Computed values

When Nb4AlC3 MAX phase (relaxed using the r2SCAN functional) is calculated with PBEsol, the ρ₀λ product along a (constant mean free path approximation) is 18.6 ×10⁻¹⁶ Ω m², the c-axis ρ₀λ figure of merit in the constant-mean-free-path approximation is 39.5 ×10⁻¹⁶ Ω m² and the ρ0λ from the directionally averaged conductivity in the constant-mean-free-path approximation is 22.6 ×10⁻¹⁶ Ω m².

When a Ga atom (bonded to 4 O; 3.37 Å from the defect) at an O vacancy holding two H (charge +2; as one H on metal and a hydroxyl; the missing O was bonded to 2 In and 1 Ga; nearest metals Ga at 1.9 Å, In at 2.3 Å, In at 2.3 Å, Ga at 3.6 Å and In at 3.7 Å) in a-In-Ga-O (cation ratio In:Ga = 1:1) is calculated with LAK on r2SCAN geometries (remark: such values missed their lab check; a learned potential made the glass), the NQCC C_Q for Ga-71 is 26.5 MHz.

When substitutional Ti at the Si site 5.4 Å below the Sc-terminated ScSi(010) surface (axes c < a < b) is calculated with rev-vdW-DF2 (remark: this method missed its lab check on pure metals; run without spin, though it may be magnetic), the Ti_Si defect formation energy with chemical potentials from solid Ti and solid Si is 3.12 eV.

We ran LAK on r2SCAN geometries on an In atom (neighbours O at 2.14, 2.17, 2.25, 2.27 and 2.64 Å; nearest metal Zn at 2.84 Å; 1.81 Å from the defect) with the most spin in its sphere at an O vacancy (charge +1; the missing O was bonded to 2 In and 1 Zn; nearest metals Zn at 1.7 Å, In at 1.8 Å, In at 2.3 Å, In at 3.3 Å and Zn at 3.6 Å) in a-In-Zn-O (cation ratio In:Zn = 1:2) (remark: not checked against measurements; a learned potential made the glass; the isotropic part lacks core polarization; this form is never the stable one in HSE06) and found that its ¹¹⁵In hyperfine tensor average (Axx + Ayy + Azz)/3 is 2087 MHz, its ¹¹⁵In hyperfine coupling tensor principal component (smallest in magnitude) is 2007 MHz, its second-strongest principal hyperfine coupling to the indium-115 nucleus is 2013 MHz and its largest-magnitude principal value of the ¹¹⁵In hyperfine tensor is 2241 MHz.